Relaxed structures from a DFT study of the reaction O-H* + In(NMe2)3 → O-In(NMe2)2* + HNMe2 (first ligand exchange) on α-cristobalite SiO2(101) with 4.9 single silanols per nm²

They can include metastable forms, forms that only their symmetry keeps from distorting, and reference structures, such as a clean host or a free molecule. Many lattices were held, and may come from another functional. Learned potentials proposed many of the starting structures, and made any amorphous part.

A slab (4 C, 27 H, 1 In, 2 N, 64 O and 32 Si atoms), relaxed in r2SCAN+rVV10 with the first 40 atoms held:
130
Lattice="12.8567 0 0 -2.0524 12.6918 0 0 0 27.5" pbc="T T F"
H 7.08 2.814 6
H 3.353 5.987 6
H -0.375 9.16 6
H 8.755 12.333 6
H 1.73 0.184 6.474
H 10.859 3.357 6.474
H 7.132 6.53 6.474
H 3.405 9.703 6.474
O 5.86 1.102 7.332
O 2.133 4.275 7.332
O 11.262 7.448 7.332
O 7.535 10.621 7.332
Si 6.589 2.542 7.355
Si 2.862 5.715 7.355
Si -0.866 8.888 7.355
Si 8.264 12.061 7.355
Si 2.254 0.294 7.843
O 9.266 0.518 7.774
Si 11.383 3.467 7.843
O 5.539 3.691 7.774
Si 7.656 6.64 7.843
O 1.812 6.864 7.774
Si 3.929 9.813 7.843
O 10.942 10.037 7.774
O 0 2.816 7.898
O 9.129 5.989 7.898
O 5.402 9.162 7.898
O 1.675 12.335 7.898
Si 5.232 0.017 8.345
O 2.383 1.84 8.29
Si 1.505 3.19 8.345
O 11.512 5.013 8.29
Si 10.634 6.363 8.345
O 7.785 8.186 8.29
Si 6.907 9.536 8.345
O 4.058 11.358 8.29
O 7.806 2.577 8.414
O 4.078 5.75 8.414
O 0.351 8.923 8.414
O 9.48 12.096 8.414
Si 10.775 11.238 8.843
Si 9.111 1.716 8.859
O 10.407 2.681 8.864
Si 5.378 4.894 8.855
O 6.683 5.846 8.869
Si 1.649 8.066 8.854
O 2.955 9.018 8.867
O -0.775 12.192 8.868
O 5.272 0.651 9.83
O 1.516 3.842 9.815
O 10.65 7.003 9.828
O 6.927 10.173 9.827
O 1.438 7.491 10.349
O 10.521 10.652 10.321
O 8.982 1.125 10.359
O 5.183 4.339 10.368
Si 4.652 0.372 11.289
O 0.13 2.163 11.304
Si 0.87 3.596 11.262
O 9.26 5.338 11.292
Si 10.017 6.769 11.292
O 5.516 8.516 11.287
Si 6.31 9.932 11.295
O 1.824 11.652 11.276
O 3.611 1.579 11.632
O -0.155 4.779 11.627
O 8.991 7.959 11.652
O 5.297 11.133 11.665
Si -1.738 10.817 11.812
Si 9.473 1.336 11.895
Si 5.716 4.531 11.889
Si 1.961 7.684 11.871
O -0.276 10.151 11.878
O 3.434 7.04 12.028
O 7.179 3.894 12.081
O 10.95 0.735 12.18
O 9.574 2.909 12.248
O -1.579 12.377 12.218
O 2.095 3.662 12.328
O 5.798 6.079 12.328
O 2.094 9.234 12.292
O 5.81 0.438 12.415
Si 12.517 1.07 12.416
Si 8.719 4.271 12.388
O 11.202 6.801 12.395
Si 4.954 7.459 12.383
O 7.494 9.949 12.394
Si 1.211 10.597 12.365
Si 3.393 2.78 12.675
O 8.412 0.574 12.844
Si -0.354 5.922 12.764
O 0.941 6.882 12.845
Si 8.817 9.105 12.794
O 10.112 10.073 12.834
Si 5.085 12.259 12.815
O 4.693 3.699 12.858
O 1.217 11.215 13.823
O 0.076 1.676 13.87
O 8.826 4.881 13.887
O 5.161 8.065 13.878
H 4.917 8.986 14.042
O 2.949 2.087 14.139
H 1.965 2.139 14.167
H 9.702 5.134 14.204
O -0.684 5.209 14.193
O 4.838 11.548 14.237
H -0.384 4.3 14.308
O 8.673 8.485 14.281
H 7.853 8.018 14.471
H 0.472 1.004 14.585
H 5.676 1.983 14.821
H 4.145 12 14.832
H -1.281 10.983 14.928
In 3.244 0.049 15.124
N 1.218 0.207 15.701
N 5.196 0.196 15.845
C 5.797 1.531 15.809
C -1.539 11.613 15.78
H 10.232 11.782 15.757
H 6.875 1.443 15.998
H 5.381 2.218 16.56
H -1.308 11.063 16.703
H 1.477 1.978 16.827
C 0.954 1.019 16.893
H -0.122 1.23 16.968
H 2.912 11.261 17.172
C 3.354 12.262 17.152
H 4.431 12.151 17.332
H 1.258 0.522 17.825
H 4.991 0.154 17.988

A slab (4 C, 27 H, 1 In, 2 N, 64 O and 32 Si atoms), relaxed in r2SCAN+rVV10 with the first 40 atoms held:
130
Lattice="12.8567 0 0 -2.0524 12.6918 0 0 0 27.5" pbc="T T F"
H 7.08 2.814 6
H 3.353 5.987 6
H -0.375 9.16 6
H 8.755 12.333 6
H 1.73 0.184 6.474
H 10.859 3.357 6.474
H 7.132 6.53 6.474
H 3.405 9.703 6.474
O 5.86 1.102 7.332
O 2.133 4.275 7.332
O 11.262 7.448 7.332
O 7.535 10.621 7.332
Si 6.589 2.542 7.355
Si 2.862 5.715 7.355
Si -0.866 8.888 7.355
Si 8.264 12.061 7.355
Si 2.254 0.295 7.843
O 9.267 0.518 7.773
Si 11.383 3.467 7.843
O 5.539 3.691 7.773
Si 7.656 6.64 7.843
O 1.812 6.864 7.773
Si 3.929 9.813 7.843
O 10.941 10.037 7.773
O 0 2.816 7.898
O 9.129 5.989 7.898
O 5.402 9.162 7.898
O 1.675 12.335 7.898
Si 5.232 0.017 8.345
O 2.383 1.84 8.29
Si 1.505 3.19 8.345
O 11.512 5.013 8.29
Si 10.634 6.363 8.345
O 7.785 8.186 8.29
Si 6.907 9.536 8.345
O 4.058 11.358 8.29
O 7.806 2.577 8.414
O 4.078 5.75 8.414
O 0.351 8.923 8.414
O 9.481 12.096 8.414
Si 9.108 1.724 8.844
Si 10.779 11.237 8.849
O 10.409 2.678 8.867
Si 5.375 4.892 8.865
O 6.683 5.843 8.866
Si 1.645 8.069 8.853
O 2.96 9.009 8.867
O -0.775 12.192 8.866
O 5.315 0.638 9.827
O 1.554 3.823 9.829
O 10.663 6.995 9.828
O 6.919 10.125 9.854
O 8.936 1.147 10.347
O 10.54 10.662 10.335
O 5.169 4.349 10.377
O 1.376 7.534 10.352
O 1.824 11.566 11.139
Si 4.61 0.305 11.237
O 0.101 2.125 11.203
O 9.192 5.324 11.225
Si 0.903 3.532 11.27
Si 10 6.729 11.268
O 5.534 8.415 11.326
Si 6.309 9.829 11.317
O 3.578 1.505 11.544
O -0.112 4.733 11.631
O 8.991 7.937 11.624
O 5.267 11.028 11.684
Si -1.752 10.841 11.843
Si 9.442 1.377 11.865
Si 5.617 4.489 11.933
Si 1.9 7.7 11.873
O 3.359 7.025 11.975
O -0.29 10.195 11.966
O 10.899 0.754 12.138
O 7.116 3.91 12.126
O -1.629 12.405 12.24
O 9.514 2.933 12.271
O 5.772 0.33 12.386
Si 12.461 1.093 12.355
O 2.052 3.483 12.409
Si 8.655 4.303 12.368
O 5.67 6.024 12.436
O 11.159 6.703 12.394
Si 4.855 7.429 12.443
O 2.046 9.231 12.373
O 7.474 9.891 12.441
Si 1.222 10.659 12.376
Si 3.358 2.576 12.739
Si 5.089 12.257 12.697
O 8.388 0.573 12.808
O 4.621 3.587 12.844
Si -0.366 5.864 12.761
Si 8.829 9.057 12.786
O 10.07 10.086 12.834
O 0.882 6.888 12.85
O 1.39 11.441 13.739
O -0.153 1.78 13.818
O 8.841 4.991 13.835
O 4.899 8.123 13.879
H 3.216 0.771 14.045
H 0.761 1.72 14.138
O 3.045 1.737 14.1
H 9.752 5.079 14.149
O -0.681 5.147 14.192
O 5.01 11.605 14.246
H -0.405 4.225 14.276
H 8.352 7.481 14.293
O 8.719 8.371 14.25
H 2.032 10.599 14.7
H 5.698 11.971 14.82
H 1.71 8.137 14.926
In 4.513 9.575 15.185
H 7.447 10.194 15.424
N 2.429 10.02 15.576
C 1.556 8.841 15.744
H 0.508 9.159 15.731
C 7.076 10.483 16.41
H 6.996 11.591 16.457
H 2.904 11.839 16.536
H 1.761 8.34 16.695
N 5.841 9.793 16.726
C 2.249 10.978 16.685
H 1.214 11.333 16.681
H 7.859 10.21 17.133
H 2.469 10.518 17.651
C 5.373 10.114 18.058
H 5.136 11.184 18.212
H 4.482 9.531 18.311
H 6.148 9.852 18.795

A slab (6 C, 34 H, 1 In, 3 N, 64 O and 32 Si atoms), relaxed in r2SCAN+rVV10 with the first 40 atoms held:
140
Lattice="12.8567 0 0 -2.0524 12.6918 0 0 0 25" pbc="T T F"
H 7.08 2.814 6
H 3.353 5.987 6
H -0.375 9.16 6
H 8.755 12.333 6
H 1.73 0.184 6.474
H 10.859 3.357 6.474
H 7.132 6.53 6.474
H 3.405 9.703 6.474
O 5.86 1.102 7.332
O 2.133 4.275 7.332
O 11.262 7.448 7.332
O 7.535 10.621 7.332
Si 6.589 2.542 7.355
Si 2.862 5.715 7.355
Si -0.866 8.888 7.355
Si 8.264 12.061 7.355
Si 2.254 0.294 7.843
O 9.266 0.518 7.774
Si 11.383 3.467 7.843
O 5.539 3.691 7.774
Si 7.656 6.64 7.843
O 1.812 6.864 7.774
Si 3.929 9.813 7.843
O 10.942 10.037 7.774
O 0 2.816 7.898
O 9.129 5.989 7.898
O 5.402 9.162 7.898
O 1.675 12.335 7.898
Si 5.232 0.017 8.345
O 2.383 1.84 8.29
Si 1.505 3.19 8.345
O 11.512 5.013 8.29
Si 10.634 6.363 8.345
O 7.785 8.186 8.29
Si 6.907 9.536 8.345
O 4.058 11.358 8.29
O 7.806 2.577 8.414
O 4.078 5.75 8.414
O 0.351 8.923 8.414
O 9.48 12.096 8.414
Si 9.107 1.72 8.853
O 10.408 2.678 8.866
Si 5.375 4.889 8.859
O 6.68 5.846 8.867
Si 1.649 8.066 8.856
O 2.957 9.016 8.866
Si 10.786 11.24 8.855
O -0.776 12.202 8.864
O 5.255 0.678 9.811
O 1.521 3.872 9.801
O 10.635 6.996 9.83
O 6.914 10.152 9.834
O 8.937 1.151 10.359
O 5.179 4.31 10.359
O 1.426 7.509 10.354
O 10.632 10.68 10.366
Si 4.548 0.452 11.24
O 0.018 2.228 11.181
Si 0.819 3.643 11.224
O 1.73 11.721 11.232
O 9.082 5.416 11.26
Si 9.929 6.802 11.262
O 5.444 8.555 11.343
Si 6.233 9.969 11.283
O 3.524 1.666 11.528
O -0.203 4.852 11.546
O 5.229 11.214 11.536
O 8.959 8.053 11.575
Si 9.369 1.408 11.899
Si 5.586 4.525 11.913
Si 1.881 7.744 11.895
Si 11.086 10.927 11.905
O 3.338 7.095 12.132
O 10.844 0.837 12.223
O 9.457 2.985 12.238
O 7.063 3.935 12.222
O -0.305 10.362 12.249
O 5.691 6.092 12.279
O 2.018 9.301 12.271
O -1.7 12.508 12.257
O 5.725 0.508 12.364
Si 12.402 1.21 12.353
O 1.962 3.648 12.36
Si 8.61 4.351 12.394
O 11.072 6.786 12.41
Si 4.873 7.481 12.427
O 7.406 10.024 12.4
Si 1.273 10.733 12.459
Si 3.241 2.714 12.744
Si -0.438 5.943 12.724
Si 8.733 9.162 12.741
Si 4.992 12.312 12.707
O 8.308 0.627 12.841
O 0.808 6.964 12.834
O 10.002 10.165 12.841
O 4.543 3.705 12.851
O -0.111 1.913 13.795
O 1.693 11.39 13.846
H 0.853 2.031 13.944
O 8.872 5.009 13.867
O 5.002 8.082 13.928
O 2.84 1.942 14.085
H 9.799 5.015 14.149
O -0.762 5.167 14.125
O 4.777 11.574 14.136
H -0.425 4.265 14.209
H 8.701 7.504 14.249
H 5.872 8.382 14.218
O 8.434 8.426 14.161
H 3.943 11.083 14.206
H 5.623 2.157 14.334
H 0.858 0.072 14.685
H -0.592 10.499 14.958
In 3.623 0.303 15.168
N 5.461 1.935 15.317
H 7.084 0.588 15.476
H 4.048 3.492 15.53
N -0.696 12.519 15.538
H 7.511 2.3 15.752
C -0.92 11.09 15.813
C 6.749 1.527 15.908
H 5.725 3.975 15.876
C 4.988 3.17 15.973
H 10.877 10.887 16.007
H 2.69 10.383 16.202
H 1.008 1.717 16.408
C 0.83 0.662 16.628
H -0.322 10.813 16.684
H 12.61 0.51 16.769
H 6.612 1.388 16.981
H 4.838 2.964 17.035
N 1.967 12.17 17.039
C 2.863 11.031 17.068
H 3.935 11.301 17.08
H 1.35 0.391 17.548
H 2.677 10.426 17.97
C 4.197 0.31 18.205
H 3.533 1.181 18.179
H 5.228 0.686 18.35
H 1.9 12.434 19.119

A slab (6 C, 34 H, 1 In, 3 N, 64 O and 32 Si atoms), relaxed in r2SCAN+rVV10 with the first 40 atoms held:
140
Lattice="12.8567 0 0 -2.0524 12.6918 0 0 0 25" pbc="T T F"
H 7.08 2.814 6
H 3.353 5.987 6
H -0.375 9.16 6
H 8.755 12.333 6
H 1.73 0.184 6.474
H 10.859 3.357 6.474
H 7.132 6.53 6.474
H 3.405 9.703 6.474
O 5.86 1.102 7.332
O 2.133 4.275 7.332
O 11.262 7.448 7.332
O 7.535 10.621 7.332
Si 6.589 2.542 7.355
Si 2.862 5.715 7.355
Si -0.866 8.888 7.355
Si 8.264 12.061 7.355
Si 2.254 0.295 7.843
O 9.267 0.518 7.774
Si 11.383 3.467 7.843
O 5.539 3.691 7.774
Si 7.656 6.64 7.843
O 1.812 6.864 7.774
Si 3.929 9.813 7.843
O 10.941 10.037 7.774
O 0 2.816 7.898
O 9.129 5.989 7.898
O 5.402 9.162 7.898
O 1.675 12.335 7.898
Si 5.232 0.017 8.345
O 2.383 1.84 8.29
Si 1.505 3.19 8.345
O 11.512 5.013 8.29
Si 10.634 6.363 8.345
O 7.785 8.186 8.29
Si 6.907 9.536 8.345
O 4.058 11.358 8.29
O 7.806 2.577 8.414
O 4.078 5.75 8.414
O 0.351 8.923 8.414
O 9.481 12.096 8.414
Si 9.109 1.721 8.851
O 10.407 2.681 8.866
Si 5.377 4.891 8.857
O 6.681 5.846 8.867
Si 1.65 8.066 8.856
O 2.957 9.015 8.866
Si 10.781 11.239 8.853
O -0.776 12.197 8.866
O 5.273 0.661 9.821
O 1.518 3.859 9.808
O 10.644 6.993 9.831
O 6.907 10.16 9.834
O 8.953 1.147 10.357
O 5.181 4.315 10.359
O 1.431 7.508 10.356
O 10.581 10.67 10.352
Si 4.553 0.414 11.243
O 0.031 2.197 11.198
Si 0.827 3.614 11.235
O 9.1 5.394 11.246
O 1.73 11.687 11.197
Si 9.94 6.782 11.261
O 5.454 8.523 11.307
Si 6.233 9.945 11.281
O 3.538 1.639 11.526
O -0.196 4.82 11.566
O 8.957 8.021 11.581
O 5.217 11.17 11.581
Si 9.381 1.4 11.898
Si 5.596 4.517 11.911
Si 1.882 7.74 11.898
Si 11.066 10.89 11.884
O 3.343 7.095 12.139
O -0.327 10.289 12.145
O 10.85 0.822 12.241
O 9.473 2.976 12.243
O 7.075 3.928 12.212
O 5.695 6.081 12.3
O 2.015 9.292 12.289
O -1.698 12.465 12.253
O 5.707 0.449 12.396
Si 12.416 1.171 12.367
O 1.977 3.615 12.366
Si 8.622 4.339 12.386
O 11.08 6.761 12.413
Si 4.882 7.475 12.415
O 7.403 9.99 12.4
Si 1.227 10.713 12.42
Si 3.262 2.687 12.742
Si -0.429 5.923 12.733
Si 8.729 9.129 12.744
Si 5.003 12.292 12.733
O 8.299 0.633 12.824
O 4.559 3.686 12.845
O 0.817 6.944 12.833
O 9.998 10.13 12.842
O -0.08 1.862 13.813
O 1.523 11.407 13.807
H 0.884 2.001 13.939
O 8.878 5.008 13.857
O 5.037 8.125 13.897
O 2.893 1.919 14.092
H 9.805 5.013 14.14
O -0.747 5.158 14.142
H -0.411 4.257 14.225
H 8.69 7.467 14.243
H 5.935 8.329 14.191
O 8.418 8.389 14.162
O 4.867 11.609 14.198
H 4.253 10.869 14.285
H 5.55 2.254 14.367
H 0.943 0.216 14.92
In 3.735 0.283 15.151
H -0.625 10.624 15.186
N 5.451 2.032 15.358
H 7.117 0.739 15.513
H 7.518 2.48 15.573
H 3.973 3.522 15.578
N -0.557 12.65 15.735
H 2.313 10.129 15.823
C 6.795 1.713 15.875
H 5.632 4.087 15.896
C 4.934 3.249 16.011
C -0.84 11.242 16.059
H 10.969 11.107 16.353
H 1.311 1.889 16.548
H 3.852 10.541 16.618
C 2.751 10.6 16.708
C 1.125 0.853 16.839
H -0.183 10.939 16.876
N 2.265 11.955 16.864
H 6.755 1.684 16.964
H 0.07 0.746 17.116
H 4.808 3.05 17.078
H 2.477 9.986 17.583
H 1.744 0.606 17.706
C 2.855 12.587 18.016
H 3.961 12.57 18.014
H 4.592 0.94 18.105
H 2.542 12.076 18.944

A slab (6 C, 34 H, 1 In, 3 N, 64 O and 32 Si atoms), relaxed in r2SCAN+rVV10 with the first 40 atoms held:
140
Lattice="12.8567 0 0 -2.0524 12.6918 0 0 0 25" pbc="T T F"
H 7.08 2.814 6
H 3.353 5.987 6
H -0.375 9.16 6
H 8.755 12.333 6
H 1.73 0.184 6.474
H 10.859 3.357 6.474
H 7.132 6.53 6.474
H 3.405 9.703 6.474
O 5.86 1.102 7.332
O 2.133 4.275 7.332
O 11.262 7.448 7.332
O 7.535 10.621 7.332
Si 6.589 2.542 7.355
Si 2.862 5.715 7.355
Si -0.866 8.888 7.355
Si 8.264 12.061 7.355
Si 2.254 0.295 7.843
O 9.267 0.518 7.774
Si 11.383 3.467 7.843
O 5.539 3.691 7.774
Si 7.656 6.64 7.843
O 1.812 6.864 7.774
Si 3.929 9.813 7.843
O 10.941 10.037 7.774
O 0 2.816 7.898
O 9.129 5.989 7.898
O 5.402 9.162 7.898
O 1.675 12.335 7.898
Si 5.232 0.017 8.345
O 2.383 1.84 8.29
Si 1.505 3.19 8.345
O 11.512 5.013 8.29
Si 10.634 6.363 8.345
O 7.785 8.186 8.29
Si 6.907 9.536 8.345
O 4.058 11.358 8.29
O 7.806 2.577 8.414
O 4.078 5.75 8.414
O 0.351 8.923 8.414
O 9.481 12.096 8.414
Si 9.108 1.719 8.857
O 10.408 2.68 8.864
Si 5.377 4.889 8.851
O 6.679 5.847 8.867
Si 1.652 8.068 8.851
O 2.957 9.018 8.867
Si 10.778 11.238 8.85
O -0.774 12.191 8.867
O 5.237 0.676 9.817
O 1.528 3.847 9.813
O 10.676 7.005 9.824
O 6.913 10.169 9.83
O 5.18 4.289 10.339
O 10.545 10.66 10.341
O 8.951 1.154 10.365
O 1.462 7.501 10.358
O 0.089 2.167 11.234
O 9.187 5.352 11.215
O 1.769 11.679 11.213
Si 4.577 0.423 11.27
Si 0.869 3.588 11.255
Si 9.988 6.76 11.255
O 5.453 8.553 11.292
Si 6.252 9.969 11.286
O 3.548 1.619 11.629
O -0.163 4.793 11.583
O 8.975 7.972 11.581
O 5.267 11.194 11.624
Si 9.407 1.376 11.906
Si 5.649 4.509 11.872
Si 1.921 7.713 11.893
Si 11.068 10.86 11.861
O -0.318 10.23 12.029
O 7.131 3.92 12.128
O 10.884 0.787 12.197
O 5.765 6.087 12.203
O 3.387 7.097 12.178
O 9.523 2.952 12.27
O 2.03 9.265 12.326
O -1.67 12.422 12.25
O 5.753 0.472 12.378
Si 12.447 1.129 12.385
O 2.028 3.636 12.373
Si 8.671 4.316 12.357
O 11.133 6.758 12.404
Si 4.945 7.463 12.379
O 7.436 9.96 12.394
Si 1.205 10.685 12.378
Si -0.391 5.903 12.737
Si 8.754 9.09 12.733
Si 3.325 2.743 12.785
O 4.616 3.734 12.843
O 0.866 6.923 12.848
O 10.033 10.075 12.839
Si 5.016 12.298 12.801
O 8.348 0.615 12.854
O -0.107 1.811 13.84
O 8.888 5.032 13.816
O 1.378 11.35 13.804
O 5.185 8.05 13.884
H 0.836 1.817 14.093
H 9.801 5.002 14.139
H 6.1 8.297 14.082
O 8.426 8.337 14.148
O 2.926 2.112 14.206
H -0.384 4.252 14.241
O -0.698 5.163 14.162
H 8.651 7.398 14.188
O 4.74 11.618 14.217
H 2.212 9.091 14.51
H 3.493 1.447 14.761
In 2.933 11.534 15.176
H 0.227 9.976 15.375
N 2.213 9.296 15.513
H 4.003 8.213 15.753
H 0.38 8.253 15.812
N 4.146 0.619 15.967
H 5.929 1.736 15.97
H 2.537 7.262 16.02
C 0.802 9.255 15.954
C 2.999 8.244 16.177
H 6.086 11.79 16.182
H 0.208 12.43 16.251
C 5.018 1.618 16.564
H 4.51 2.594 16.585
C 2.93 0.443 16.752
H 2.393 1.4 16.84
H 4.62 10.086 16.851
H 0.749 9.51 17.016
N 4.338 11.04 17.064
C 5.56 11.862 17.132
H 7.331 0.21 17.297
H 3.032 8.432 17.253
H 5.309 1.387 17.604
H 3.119 0.083 17.778
H 6.206 11.538 17.957
H 2.707 10.434 18.258
C 3.608 11.045 18.337
H 3.305 12.069 18.563
H 4.222 10.673 19.166

A slab (6 C, 34 H, 1 In, 3 N, 64 O and 32 Si atoms), relaxed in r2SCAN+rVV10 with the first 40 atoms held:
140
Lattice="12.8567 0 0 -2.0524 12.6918 0 0 0 25" pbc="T T F"
H 7.08 2.814 6
H 3.353 5.987 6
H -0.375 9.16 6
H 8.755 12.333 6
H 1.73 0.184 6.474
H 10.859 3.357 6.474
H 7.132 6.53 6.474
H 3.405 9.703 6.474
O 5.86 1.102 7.332
O 2.133 4.275 7.332
O 11.262 7.448 7.332
O 7.535 10.621 7.332
Si 6.589 2.542 7.355
Si 2.862 5.715 7.355
Si -0.866 8.888 7.355
Si 8.264 12.061 7.355
Si 2.254 0.295 7.843
O 9.267 0.518 7.774
Si 11.383 3.467 7.843
O 5.539 3.691 7.774
Si 7.656 6.64 7.843
O 1.812 6.864 7.774
Si 3.929 9.813 7.843
O 10.941 10.037 7.774
O 0 2.816 7.898
O 9.129 5.989 7.898
O 5.402 9.162 7.898
O 1.675 12.335 7.898
Si 5.232 0.017 8.345
O 2.383 1.84 8.29
Si 1.505 3.19 8.345
O 11.512 5.013 8.29
Si 10.634 6.363 8.345
O 7.785 8.186 8.29
Si 6.907 9.536 8.345
O 4.058 11.358 8.29
O 7.806 2.577 8.414
O 4.078 5.75 8.414
O 0.351 8.923 8.414
O 9.481 12.096 8.414
Si 5.378 4.889 8.849
Si 1.653 8.069 8.849
Si 9.105 1.719 8.858
O 10.408 2.677 8.864
O 6.679 5.848 8.868
O 2.957 9.019 8.867
Si 10.781 11.239 8.855
O -0.775 12.195 8.866
O 5.256 0.675 9.809
O 1.528 3.831 9.827
O 10.665 7.003 9.826
O 6.902 10.168 9.83
O 5.173 4.29 10.336
O 8.921 1.161 10.362
O 1.469 7.503 10.356
O 10.585 10.672 10.356
Si 4.579 0.444 11.25
O 0.036 2.193 11.242
O 9.155 5.37 11.224
O 1.734 11.721 11.234
Si 0.847 3.595 11.264
Si 9.964 6.773 11.254
O 5.419 8.589 11.318
Si 6.222 10.005 11.285
O 3.543 1.66 11.53
O -0.154 4.827 11.584
O 8.961 7.998 11.571
O 5.241 11.238 11.592
Si 9.358 1.383 11.91
Si 5.628 4.526 11.87
Si 1.91 7.748 11.89
Si 11.065 10.891 11.891
O 7.103 3.936 12.146
O -0.32 10.296 12.14
O 10.835 0.783 12.178
O 5.741 6.106 12.184
O 3.367 7.126 12.214
O 9.494 2.961 12.265
O 2.019 9.302 12.301
O -1.703 12.461 12.27
O 5.731 0.519 12.369
Si 12.384 1.152 12.386
O 1.988 3.606 12.413
Si 8.646 4.327 12.366
O 11.109 6.771 12.404
Si 4.93 7.483 12.392
O 7.411 9.992 12.39
Si 1.224 10.735 12.429
Si 3.322 2.732 12.722
Si -0.403 5.935 12.736
Si 8.726 9.117 12.721
O 4.569 3.765 12.83
O 0.837 6.977 12.841
O 10.008 10.097 12.838
Si 4.969 12.311 12.808
O 8.304 0.63 12.862
O -0.212 1.846 13.845
O 8.868 5.044 13.823
O 5.203 8.031 13.912
O 1.497 11.383 13.857
H 0.709 1.804 14.148
O 3.008 1.945 14.114
H 6.14 8.202 14.103
O 8.376 8.355 14.128
H 3.3 1.021 14.171
H -0.404 4.276 14.237
H 9.768 4.98 14.172
O -0.683 5.199 14.166
H 8.666 7.435 14.198
O 4.698 11.58 14.183
H 1.553 8.898 14.394
H 3.214 7.373 15.081
H 6.328 10.262 15.272
In 3.048 10.987 15.274
N 1.816 8.928 15.377
H 1.59 6.824 15.541
C 2.35 7.595 15.709
H 0.092 10.081 15.707
H 4.59 8.823 15.916
H -0.099 8.353 16.106
C 0.584 9.21 16.14
C 6.075 10.126 16.321
H 0.421 12.199 16.349
N 4.667 9.698 16.433
H 3.231 1.08 16.634
H 2.646 7.563 16.759
H 6.746 9.393 16.785
H 6.199 11.087 16.821
N 2.444 12.075 16.923
C 3.203 0.03 16.974
H 5.555 1.213 17.239
H 0.839 9.43 17.179
H 4.437 12.43 17.511
C 5.49 0.175 17.613
C 4.296 9.465 17.837
H 3.229 9.258 17.919
H 2.809 0.042 18.005
H 4.87 8.638 18.273
H 4.494 10.371 18.409
H 5.268 0.241 18.693

A slab (4 C, 27 H, 1 In, 2 N, 64 O and 32 Si atoms), relaxed in r2SCAN+rVV10 with the first 40 atoms held:
130
Lattice="12.8567 0 0 -2.0524 12.6918 0 0 0 25" pbc="T T F"
H 7.08 2.814 6
H 3.353 5.987 6
H -0.375 9.16 6
H 8.755 12.333 6
H 1.73 0.184 6.474
H 10.859 3.357 6.474
H 7.132 6.53 6.474
H 3.405 9.703 6.474
O 5.86 1.102 7.332
O 2.133 4.275 7.332
O 11.262 7.448 7.332
O 7.535 10.621 7.332
Si 6.589 2.542 7.355
Si 2.862 5.715 7.355
Si -0.866 8.888 7.355
Si 8.264 12.061 7.355
Si 2.254 0.295 7.843
O 9.267 0.518 7.774
Si 11.383 3.467 7.843
O 5.539 3.691 7.774
Si 7.656 6.64 7.843
O 1.812 6.864 7.774
Si 3.929 9.813 7.843
O 10.941 10.037 7.774
O 0 2.816 7.898
O 9.129 5.989 7.898
O 5.402 9.162 7.898
O 1.675 12.335 7.898
Si 5.232 0.017 8.345
O 2.383 1.84 8.29
Si 1.505 3.19 8.345
O 11.512 5.013 8.29
Si 10.634 6.363 8.345
O 7.785 8.186 8.29
Si 6.907 9.536 8.345
O 4.058 11.358 8.29
O 7.806 2.577 8.414
O 4.078 5.75 8.414
O 0.351 8.923 8.414
O 9.481 12.096 8.414
Si 9.109 1.72 8.852
O 10.407 2.679 8.866
Si 5.378 4.893 8.856
O 6.681 5.848 8.864
Si 1.651 8.066 8.855
O 2.956 9.02 8.864
Si 10.775 11.236 8.851
O -0.775 12.188 8.866
O 5.234 0.642 9.84
O 1.519 3.84 9.816
O 10.657 7.005 9.824
O 6.951 10.181 9.82
O 10.52 10.649 10.332
O 8.943 1.145 10.357
O 5.193 4.338 10.364
O 1.465 7.491 10.354
O 0.084 2.161 11.24
O 9.189 5.339 11.227
O 5.464 8.506 11.196
Si 6.263 9.913 11.242
Si 4.538 0.413 11.283
Si 0.856 3.588 11.261
Si 9.977 6.756 11.258
O 1.696 11.697 11.25
O 3.58 1.655 11.644
O -0.178 4.792 11.584
O 8.949 7.958 11.59
O 5.238 11.124 11.558
Si 9.418 1.368 11.891
Si 5.648 4.548 11.906
Si 1.916 7.726 11.894
Si 11.042 10.838 11.854
O -0.358 10.179 12.004
O 10.883 0.773 12.187
O 7.123 3.942 12.164
O 3.394 7.123 12.159
O -1.675 12.402 12.226
O 9.494 2.93 12.279
O 5.77 6.118 12.291
O 2.03 9.288 12.269
O 5.727 0.387 12.411
Si 12.453 1.111 12.386
O 2.016 3.639 12.377
Si 8.672 4.316 12.38
O 11.128 6.771 12.396
Si 4.942 7.499 12.364
O 7.397 9.94 12.394
Si 1.147 10.653 12.389
Si -0.397 5.912 12.735
Si 8.725 9.076 12.742
Si 5.033 12.26 12.677
O 8.34 0.565 12.814
Si 3.32 2.77 12.811
O 0.866 6.917 12.829
O 9.991 10.074 12.831
O 4.605 3.771 12.857
O -0.111 1.772 13.845
O 8.919 5.014 13.836
O 5.202 8.258 13.797
O 1.249 11.314 13.826
H 0.821 1.762 14.129
H 6.108 8.179 14.134
O 4.764 11.481 14.127
O 2.958 2.121 14.226
H 9.835 4.979 14.155
O -0.745 5.186 14.154
O 8.362 8.343 14.154
H 5.04 10.548 14.157
H -0.328 4.333 14.327
H 8.723 7.46 14.297
H 6.27 1.636 14.615
H 3.661 1.573 14.809
In 2.676 11.574 15.238
H 2.927 8.066 15.253
H 1.353 8.889 15.288
C 5.869 1.703 15.629
N 4.641 0.916 15.751
H 5.642 2.761 15.815
C 2.247 8.669 15.877
H 6.652 1.397 16.337
N 2.858 9.894 16.363
H 4.834 9.099 16.557
H 1.938 8.042 16.728
C 4.035 1.115 17.074
C 4.061 9.643 17.128
H 3.103 0.548 17.155
H 3.792 2.178 17.208
H 4.503 10.578 17.486
H 4.696 0.814 17.899
H 3.829 9.029 18.012
